DFT results

Compound; Space group; System; Theory; Remark; Result
SrZn₂CdGa; I4mm, #107; -; r²SCAN+SOC; -; density of states within about 0.2 eV of the Fermi energy 0.412 states/eV per atom
SrPdGa₃; I4mm, #107; -; r2SCAN; -; "density ρ 6.552 g cm⁻³; mean nearest-neighbour distance 2.686 Å; cell length a 4.359 Å; lattice constant c 10.75 Å; mean distance between the Ga site and its first-shell neighbors 2.796 Å"
TaMoRu3Pt3; P-6m2; -; r2SCAN; -; ΔHf -0.4 eV/atom
TiNiGe; Pnma, #62; +2% uniaxial strain along [010], other dimensions held; r2SCAN; -; lowest zone-center optical phonon frequency (negative if imaginary) 103.5 cm^-1
YHfPt4Ge2; P-6m2; -; LDA; -; volume per atom 17 Å³ per atom
Cd₃Ge₃S₂Se₂Te₂; Cm, #8; -; r2SCAN; doubtful: the gap is so narrow that the bands may be inverted; average electron effective mass 0.24 m_0
BeCd₂STe₂; Cm, #8; -; LDA; -; average electron effective mass 0.13 m_0
Hg₂Pd₃; C2/m, #12; -; HISS; -; volume per atom 17 Å³ per atom
SnGe₅Se₅Te; P3m1, #156; at 1 GPa; r2SCAN; -; theoretical bandgap energy 0.4 eV
MgHg2ZnSe4; R3m; +0.8% uniaxial strain along [0001]; PBEsol; without LO-TO splitting; ω_max(Γ) 288 cm^-1
Ti₆ZnGa; Pm3̄, #200; -; HSEsol; without LO-TO splitting; ω_max(Γ) 366 cm^-1
BaTiF₆; R3̄m, #166; +2.4% uniaxial strain along [11-20]; evGW@r²SCAN; -; theoretical bandgap energy 10.8 eV
CsSrInI₆; P312, #149; -; PBEsol; -; volume per atom 51 Å³ per atom
Sc₄Au₃Cd; R3̄m, #166; at 3 GPa; vdW-DF3-opt2; -; theoretical bandgap energy 0.0 eV
Hf₂SiPTe₂; P4̄m2, #115; -; r²SCAN+D3(BJ); -; volume per atom 22 Å³ per atom
In₃AlAsSb₃; Amm2, #38; -; r²SCAN+SOC; doubtful: the gap is so narrow that the bands may be crossed or inverted; theoretical lowest direct band-gap energy E_dir 0.034 eV